DFT results

monoclinic (P21/c) HfO2 with uncompensated vacancies on 4.69% of the O sites, stress-free, Hf32O61 cell / r2SCAN+rVV10 (remark: not checked against measurements) / arithmetic mean of the Voigt and Reuss bulk moduli: 175 GPa / Hill shear modulus, GH: 100 GPa
Ti-alloyed polar Pca2₁ HfO2 with Ti on 9.38% of cation sites, no applied stress, one SQS realization with cell contents Hf29Ti3O64 / r2SCAN+rVV10 (remark: not checked against measurements) / arithmetic mean of the Voigt and Reuss bulk moduli: 187 GPa / Hill shear modulus, GH: 113 GPa